Compound & Symmetry & Case & Method & Remark & Result \\
\hline
InCaP & P3m1, #156 & - & PBEsol & doubtful & static dielectric constant 17 \\
PtMg$_2$Sr & R3m, #160 & - & r2SCAN & - & lattice constant a 4.635 Å; lattice constant c 16.99 Å; density 5.223 g/cm³; mean distance to the nearest neighbour 2.836 Å \\
hexagonal-diamond Ge & - & +2% uniaxial strain along [1-100] & GFN1-xTB (tight binding) & - & lowest optical phonon at the zone centre (negative if imaginary) 49.34 cm⁻¹ \\
ZnCd$_3$S$_2$Te$_2$ & Pmm2, #25 & - & PBEsol & without LO-TO splitting & highest zone-center phonon 264 cm⁻¹ \\